First-principles data

[HSE06 ΔSCF on r²SCAN geometries] monoclinic ZrO2 [P21/c], F on O's site next to a vacancy of O, charge -1, on the O site with 4 Zr at 2.15 to 2.27 Å and the O site with 3 Zr at 2.05 to 2.16 Å, atom: Zr with 5 O at 2.10 to 2.25 Å and 1 F at 2.23 Å, 2.0 Å from the defect (remark: such values missed their lab check, which had only other elements): Zr 3d core-level shift relative to the perfect crystal = -3.02 eV